Calculations on La2Pd3InGe4 in P-4m2 with r2SCAN meta-GGA yield a field gradient Vzz (La) of 5.66 ×10²¹ V/m², a field gradient's asymmetry (La) of 0.45, a quadrupole coupling size (La) of 28.2 MHz, a highest NQR line (La) of 5.92 MHz, a field gradient Vzz (In) of -5.98 ×10²¹ V/m² and a field gradient's asymmetry (In) of 0.00.
Calculations on YSc6S8 in Fm-3m with r2SCAN meta-GGA yield a field gradient Vzz (Y) of 0.00 ×10²¹ V/m², a field gradient Vzz (Sc) of -0.46 ×10²¹ V/m², a field gradient's asymmetry (Sc) of 0.23, a quadrupole coupling size (Sc) of 2.46 MHz and a highest NQR line (Sc) of 0.524 MHz.
With r2SCAN meta-GGA, we obtain for Rh5Zn4Si in P4/mmm a field gradient Vzz (Si) of -1.00 ×10²¹ V/m² and a field gradient's asymmetry (Si) of 0.00.
Calculations on La4As2SeS in Imma with r2SCAN+rVV10 yield a field gradient Vzz (Se) of 1.61 ×10²¹ V/m², a field gradient's asymmetry (Se) of 0.26, a field gradient Vzz (S) of 0.64 ×10²¹ V/m², a field gradient's asymmetry (S) of 0.19, a quadrupole coupling size (S) of 1.07 MHz and a highest NQR line (S) of 0.538 MHz.
Calculations on TmAlB4 in Pbam with r2SCAN meta-GGA yield a field gradient Vzz (Al) of 0.78 ×10²¹ V/m², a field gradient's asymmetry (Al) of 0.05, a quadrupole coupling size (Al) of 2.75 MHz and a highest NQR line (Al) of 0.825 MHz.
With r2SCAN meta-GGA, we obtain for Rh4SbAs3 in Pm a field gradient Vzz (Sb) of -13.9 ×10²¹ V/m², a field gradient's asymmetry (Sb) of 0.67, a quadrupole coupling size (Sb) of 182 MHz and a highest NQR line (Sb) of 50.9 MHz.
Calculations on LaAgPb in P63mc with r2SCAN meta-GGA yield a field gradient Vzz (La) of -0.07 ×10²¹ V/m², a field gradient's asymmetry (La) of 0.00, a quadrupole coupling size (La) of 0.349 MHz, a highest NQR line (La) of 0.075 MHz, a field gradient Vzz (Ag) of 3.73 ×10²¹ V/m² and a field gradient's asymmetry (Ag) of 0.00.
With r2SCAN+rVV10, we obtain for C16H15CdClN2O2S in P-1 a field gradient Vzz (Cd) of -5.34 ×10²¹ V/m², a field gradient's asymmetry (Cd) of 0.94, a field gradient Vzz (S) of 21.1 ×10²¹ V/m², a field gradient's asymmetry (S) of 0.24, a quadrupole coupling size (S) of 35.3 MHz and a highest NQR line (S) of 17.8 MHz.
With r2SCAN+U+rVV10, we obtain for CdMnH2F8 in C2/m a field gradient Vzz (Cd) of -10.3 ×10²¹ V/m², a field gradient's asymmetry (Cd) of 0.11, a field gradient Vzz (Mn) of -2.38 ×10²¹ V/m², a field gradient's asymmetry (Mn) of 0.35, a quadrupole coupling size (Mn) of 19.0 MHz and a highest NQR line (Mn) of 5.57 MHz.
With r2SCAN meta-GGA, we obtain for SmAgPb in P63mc a field gradient Vzz (Ag) of 1.69 ×10²¹ V/m², a field gradient's asymmetry (Ag) of 0.00, a field gradient Vzz (Pb) of 13.3 ×10²¹ V/m² and a field gradient's asymmetry (Pb) of 0.00.
With r2SCAN meta-GGA, we obtain for Mn4ZnInC2 in P-6m2 a field gradient Vzz (Zn) of -5.93 ×10²¹ V/m², a field gradient's asymmetry (Zn) of 0.00, a quadrupole coupling size (Zn) of 17.5 MHz, a highest NQR line (Zn) of 5.24 MHz, a field gradient Vzz (In) of -13.2 ×10²¹ V/m² and a field gradient's asymmetry (In) of 0.00.
Calculations on Fe4CuZn4 in I4/mmm with r2SCAN meta-GGA yield a field gradient Vzz (Fe) of -2.87 ×10²¹ V/m², a field gradient's asymmetry (Fe) of 0.11, a field gradient Vzz (Cu) of 1.91 ×10²¹ V/m², a field gradient's asymmetry (Cu) of 0.00, a quadrupole coupling size (Cu) of 10.1 MHz and a highest NQR line (Cu) of 5.07 MHz.